Calculated properties

| Formula | Space group | Theory | Remark | DOS near EF (about ±0.4 eV) [states/eV per atom] |
|---|---|---|---|---|
| Ni1 O8 Pb2 Pd1 | Imm2 | DFT (PBEsol) | doubtful: the average over energy may be far from the value at the Fermi level itself, and can even change the other way | 0.550 |